{"compound": "CaFe2O2(AsO4)2", "space_group": "C2/m", "method": "r2SCAN+U", "volume [Å³ per atom]": 12}